Computed values

Q: What does r2SCAN, with faces that a learned potential relaxed and DFT didn't give for SrGeF6 in R-3m?
A: The formation energy of a 5 nm particle, from slabs that a learned potential relaxed and DFT didn't is -3.290 eV per atom.

Task: estimate the r2SCAN+rVV10 result for PX-phase TiPbO3.
Answer: net moment 0.00 μB per atom

Task: estimate the r²SCAN result for Pd6P in I4/mmm.
Answer: net moment 0.00 μB per atom

Task: estimate the r2SCAN+D4 result for AuSe in C2/m.
Answer: density 9.56 g/cm³ and energy above competing phases -70 meV/atom

Task: estimate the r²SCAN result for Mg4Ca3Si4 in Pm.
Answer: density 2.05 g/cm³, energy above competing phases 169 meV/atom, cohesive energy 3.16 eV/atom and states at Fermi level 0.47 per eV per atom

Task: estimate the r2SCAN+rVV10 result for a (110) slab of NiS2 in Fd-3m (nonmagnetic calculation).
Answer: surface energy 0.77 J/m²

Q: What does VASP (PBEsol with hybrid band edges) give for GaAs, doped with 10^17.2 cm⁻³ Mg, grown at 520 °C with anion share 0.6?
A: The log10 of the holes per cm³ is 17.17, the log10 of the compensating charge per cm³ is 12.52 and the supersaturation is -0.115 eV.

Q: What does r²SCAN give for Mo4BaAs3 in P4/mmm?
A: The net moment is 0.00 μB per atom.

Task: estimate the VASP (PBEsol with hybrid band edges) result for CuInSe2 with Li impurities at 10^15.7 cm⁻³, obtained under growth conditions of T = 450 °C, anion share 1 and Cu share 0.5.
Answer: log10 of the holes per cm³ 16.21, acceptor level 0.0386 eV, log10 of the compensating charge per cm³ 20.3 and supersaturation -0.869 eV

Task: estimate the r²SCAN result for Al9Mn2Ba in P6/mmm.
Answer: density 3.62 g/cm³, energy above competing phases 36 meV/atom, cohesive energy 3.62 eV/atom and states at Fermi level 0.26 per eV per atom

Task: estimate the r2SCAN+rVV10 result for a (110) slab of Ru2MoSc in Fm-3m.
Answer: work function 4.37 eV

Q: What does DD-r2SCANH give for CaSi2B2O8 in Pnma?
A: The computed band gap is 9.90 eV.

Q: What does r2SCAN+rVV10 give for Ba2ScAgSi2 in P-4m2?
A: The energy of formation is -0.53 eV per atom.

Task: estimate the r²SCAN result for a neutral oxygen-site vacancy in double perovskite NbLa2LiO6.
Answer: change of the net moment by a vacancy 0.00 μB

Q: What does GGA-PBE give for a (100) slab of InCe3 in Pm-3m?
A: The surface energy is 0.99 J/m².

Task: estimate the r²SCAN result for Li3Ba4AgP2 in R3m.
Answer: volume 31.8 Å³ per atom